compound	space group	system	method	remark	result
Ta5Nb2Ni6 intermetallic	-	slab cut parallel to the (10-11) plane, roughly 8 angstroms thick, using the ordered phase's crystallographic axes, outermost niobium atoms replaced by vanadium	DFT-r2SCAN	-	mean density of states in a window of roughly ±0.2 eV centred on EF 1.137 states/eV per atom
ZrTaNb2 intermetallic	P4/mmm	neutral antisite zirconium on the tantalum sublattice, 32-atom cell, chemical potentials of the pure elements	DFT-r2SCAN	-	energy of formation 0.32 eV
CaCuBi	F-43m	(110) surface, 4.7 Å film	DFT-r2SCAN	doubtful: it includes the strain energy of another functional's geometry	surface formation energy 0.74 J/m^2
Mg2Pd8Zn	P4/mmm	Au substituting for Mg, 12.5% Au	r2SCAN+SOC	-	mean density of states in a window of roughly ±0.4 eV centred on EF 0.714 states/eV per atom
lanthanum copper germanide (LaCu3Ge2)	P63/mmc	(10-10) surface, 10.6 Å slab	DFT-HSE06	-	work function φ 4.28 eV
plutonium dodecaboride	Fm-3m	-	DFT-PBEsol	-	average volume per atom 7.8 A^3/atom
Ag3Br2Cl2	P-1	(1 1 0) surface, 9.2 Å slab	mBEEF	-	work function φ 6.56 eV
Sr5Au2Ga intermetallic	Fmmm	cadmium replacing gallium, substituted fraction x = 1/4	r2SCAN+SOC	doubtful: it includes the strain energy of another functional's geometry	ΔE_sub 0.12 eV
CsCl-type RuSi	Pm-3m	Fe substituting for Si, 1 in 16	r2SCAN+rVV10	doubtful	ΔE_sub 0.73 eV
scandium platinum carbide (Sc3PtC)	Imma	neutral vacant carbon site, 30-atom cell, chemical potentials of the pure elements	MACE-MPA-0 (machine-learned potential)	-	energy of formation 1.27 eV
strontium calcium palladium antimonide (Sr2CaPd3Sb4)	P-4m2	neutral antisite palladium on the antimony sublattice (site 2 of 3), 30 atoms per supercell	DFT-HSE06	-	mean density of states in a window of roughly ±0.4 eV centred on EF 0.351 states/eV per atom
Mn2Ag2AlS6	-	(010) film, about 10 Å thick (on the ordered crystal's own axes), with O for the outermost S	DFT-PBEsol	-	average nearest-neighbor distance 2.092 Å; distance between the outermost atomic planes 8.355 Å; distance from a substituent to the closest unsubstituted atom of the slab 1.768 Å
LaPtSbO6	P312	neutral native antimony interstitial, 54-atom cell, chemical potentials of the pure elements	vdW-DF	doubtful: it includes the strain energy of another functional's geometry	energy of formation 4.36 eV
titanium ditelluride	R-3m	neutral antisite tellurium on the titanium sublattice, 36-site supercell, μ_Ti at the Ti-rich limit	HSE06+D3(BJ)	doubtful: it includes the strain energy of another functional's geometry	energy of formation 4.35 eV
Pd8ZnIn2 intermetallic	-	slab cut parallel to the (110) plane, film thickness ~12 Å, plane indexed on the ordered lattice	HISS	-	work function φ 4.44 eV
MgAg2SiS4	Fmm2	-	DFT-r2SCAN	doubtful	directional harmonic mean hole mass ⟨1/mh*⟩⁻¹ 1.148 m0